Within r²SCAN+rVV10, the band of the bend of OH bonded to Hf and In (the lower in wavenumber of 2 such; one mode per cell) at the reacting site after the step O-H* + HfCl4 → O-HfCl3* + HCl on hydroxylated cubic bixbyite In₂O₃(111) at a bridging OH coverage of 3.4 per nm² (1.8 nm² cell) (remark: not checked against measurements; the product may have lower forms) is found to have an infrared band strength per cell for out-of-plane polarisation of 0.1 km/mol.

The band of the Si-H stretch of SiH bonded to three Si (3 modes per cell) at the reacting site before the step SiH2Cl* → SiH* + HCl(g) (at two bonded surface atoms (Si-SiH2Cl and Si-H)) on Si(110) covered with hydrogen except at the reacting site (1.3 nm² cell) was studied in r²SCAN+rVV10 (remark: not checked against measurements; this method's intensities are noisy on Si and Ge, and weak ones by twofold or more), where its infrared band strength per cell for out-of-plane polarisation equals 23 km/mol.